Simulation summary

## F diffusion along the coincidence interface of Cu(111) with Si-terminated 3C-SiC(111), matched at 13:9 surface cells, rotated by 13.9°, SiC strained by -1.4% and -1.4%
RPBE results
remark: the same calculation in r2SCAN missed its lab check; an idealized interface
migration barrier of the F_Cu–V_Cu complex in the [-101] direction: 2.71 eV
migration barrier of the F_Cu–V_Cu complex in the [1-21] direction: 2.71 eV
diffusion barrier of interstitial F along [-101]: 1.43 eV
diffusion barrier of interstitial F along [1-21]: 1.43 eV